First-principles data

trigonal LiGeBiTe3 (P3m1, #156), substitutional Sb impurity at the Bi site (Sb_Bi), 1-in-4 replacement by MACE-MPA-0 (machine-learned potential) -> substitutional energy 0.33 eV
tetragonal Zr2CuS4 (I4_1/amd, #141), substitutional Cd impurity at the Cu site (Cd_Cu), 1-in-4 replacement by DFT (PBEsol) -> substitutional energy 0.52 eV
tetragonal Zn2GeO4 (I4_1/amd, #141), substitutional Ga impurity at the Ge site (Ga_Ge), 1-in-4 replacement by DFT (r2SCAN) -> substitutional energy 1.19 eV
layered hexagonal MgMoN2, substitutional Te impurity at the Mo site (Te_Mo), 1-in-8 replacement by r2SCAN+rVV10 -> substitutional energy 8.38 eV
tetragonal LaCo4B4 (P4_2/n, #86), substitutional Sr impurity at the La site (Sr_La), 1-in-4 replacement by DFT (PBEsol) -> substitutional energy 1.02 eV
tetragonal Nb3Si2 (P4/mbm, #127), substitutional Pb impurity at the Si site (Pb_Si), 1-in-12 replacement by r2SCAN-L (remark: doubtful: it includes the strain energy of another functional's geometry) -> substitutional energy 3.50 eV
triclinic MgCd5HgTe7 (P1, #1), substitutional Bi impurity at the Te site (Bi_Te) (site 5 of 7), 1-in-14 replacement by r2SCAN+rVV10+SOC (remark: doubtful: it includes the strain energy of another functional's geometry) -> substitutional energy 1.89 eV
monoclinic In4Ga3As7 (Cm, #8), substitutional Pb impurity at the In site (Pb_In) (site 3 of 4), 1-in-12 replacement by PET-MAD-S 1.6 (machine-learned potential) -> substitutional energy 1.15 eV
monoclinic B6P5Sb (Cm, #8), substitutional S impurity at the P site (S_P) (site 4 of 5), 1-in-10 replacement by DFT (LDA) (remark: doubtful: it includes the strain energy of another functional's geometry) -> substitutional energy 1.36 eV
monoclinic SrAl4O7 (C2/c, #15), substitutional Ta impurity at the Al site (Ta_Al) (site 2 of 2), 1-in-8 replacement by DFT (PBEsol) -> substitutional energy 3.99 eV
monoclinic Sc2Ir3Rh3B4 (P2/m, #10), substitutional Fe impurity at the Ir site (Fe_Ir) (site 1 of 2), 1-in-6 replacement by BEEF-vdW (remark: doubtful: it includes the strain energy of another functional's geometry) -> substitutional energy 0.34 eV
Ag, Zr substitutional (Zr_Ag), 1-in-27 replacement by r2SCAN+rVV10 (remark: doubtful) -> substitutional energy 0.62 eV
CdZn3Se2Te2 (Pmm2), As substituting for Se (next to 4 Zn), 1 in 8 by DFT (PBEsol) -> substitutional energy 1.75 eV
orthorhombic ScAgTiS4 (Imma, #74), substitutional Sb impurity at the Ti site (Sb_Ti), 1-in-4 replacement by DFT (r2SCAN) -> substitutional energy 3.88 eV
orthorhombic In6P5As (Pmm2, #25), substitutional Al impurity at the In site (Al_In) (site 4 of 4), 1-in-12 replacement by r2SCAN+D3(BJ)-ATM (remark: doubtful: it includes the strain energy of another functional's geometry) -> substitutional energy -0.60 eV
L12 AuCu3 (Pm-3m), Hf substituting for Au, 1 in 8 by r2SCAN+SOC -> substitutional energy 0.24 eV